DFT results

Ca3N in P6_3/mcm, wavelength: 1064, thickness: 10; PBEsol; 1064 nm reflectivity contrast between light polarizations 9 points